Calculated properties

r²SCAN+rVV10 run on Si(100)-2×1 slab with the dangling bond of every dimer atom saturated by one H, reaction Si-H* + BCl3 → Si-Cl* + BHCl2 (ligand's swap with surface hydrogen), in-plane supercell area of 1.18 nm² finished: change in the cell's outward dipole (at the transition state, from the surface before the step) = -0.39 e Å, Hirshfeld charge of the reacting Si atom (at the transition state) = 0.14 e, Hirshfeld charge of the reacting H atom (at the transition state) = -0.07 e, Hirshfeld charge of the reacting B atom (at the transition state) = 0.07 e, Hirshfeld charge of the reacting Cl atom (at the transition state) = -0.04 e, change in the cell's outward dipole (after the step, with any gaseous product gone, from the surface before the step) = -0.13 e Å
harmonic transition-state theory on optB88-vdW//rev-vdW-DF2 run on Al(CH3CH(CH2)CH3)2(CH2CHCH2)* → Al(CH3CH(CH2)CH3)(CH2CHCH2)* + CH3CH(CH2)CH3* on the Al-terminated Ni2Al3(10-11) surface (remark: the same calculation in rev-vdW-DF2 missed its lab check on barriers; the barrier may be too low, as DFT didn't follow the whole path) finished: log10 of the forward rate constant in s⁻¹ (200 °C) = 8.9, log10 of the forward rate constant in s⁻¹ (300 °C) = 9.5, log10 of the forward rate constant in s⁻¹ (400 °C) = 10.0, log10 of the backward rate constant in s⁻¹ (300 °C, per site at unit coverages) = 4.4, log10 of the reaction probability per collision from the gas (300 °C) = 0.0